When orthorhombic Cu2GeSiO6 in Pmma, #51 is calculated with r²SCAN+U, the density is 4.56 g/cm³ and the energy above competing phases is 28 meV/atom.
We ran r²SCAN+rVV10 on monoclinic Ni3PdSb3 in C2/c, #15 and found that its density is 9.29 g/cm³, its energy above competing phases is 75 meV/atom, its cohesive energy is 4.16 eV/atom and its states at Fermi level is 0.47 per eV per atom.
When monoclinic CsNiO2 in C2/c, #15 is calculated with DFT-r2SCAN, the density is 4.60 g/cm³, the energy above competing phases is 138 meV/atom and the cohesive energy is 3.94 eV/atom.
When tetragonal FeAl2B2 in P4/mbm, #127 is calculated with DFT-r2SCAN, the density is 4.58 g/cm³, the energy above competing phases is 68 meV/atom, the cohesive energy is 4.97 eV/atom and the states at Fermi level is 0.30 per eV per atom.
When tetragonal Ba4Mn2Hf2O11 in P42/mmc, #131 is calculated with DFT-r2SCAN, the density is 7.24 g/cm³, the energy above competing phases is 57 meV/atom and the cohesive energy is 6.18 eV/atom.
When hexagonal NiZrSnO6 in P6322, #182 is calculated with r²SCAN+U+rVV10, the density is 6.05 g/cm³ and the energy above competing phases is 215 meV/atom.
We ran r²SCAN+U on triclinic Al2Ti3O5 in P-1, #2 and found that its density is 4.30 g/cm³, its energy above competing phases is 92 meV/atom and its states at Fermi level is 0.07 per eV per atom.
We ran r²SCAN+rVV10 on orthorhombic Ag3SbO3 in Cmc21, #36 and found that its density is 7.79 g/cm³, its energy above competing phases is 19 meV/atom, its cohesive energy is 3.81 eV/atom and its states at Fermi level is 0.08 per eV per atom.
We ran DFT-r2SCAN on cubic Ba2Ge in Fm-3m, #225 and found that its density is 4.47 g/cm³, its energy above competing phases is 37 meV/atom and its cohesive energy is 3.25 eV/atom.
We ran DFT-r2SCAN on B19 VPt and found that its density is 14.26 g/cm³, its cohesive energy is 5.84 eV/atom and its states at Fermi level is 0.851 per eV per atom.
When rhombohedral La2Co15Ni2 in R-3m, #166 is calculated with DFT-r2SCAN, the density is 8.48 g/cm³, the energy above competing phases is 52 meV/atom, the cohesive energy is 4.64 eV/atom and the states at Fermi level is 0.87 per eV per atom.
We ran r²SCAN+rVV10 on triclinic BiAl3Te6 in P-1, #2 and found that its density is 5.16 g/cm³, its energy above competing phases is 45 meV/atom and its cohesive energy is 3.30 eV/atom.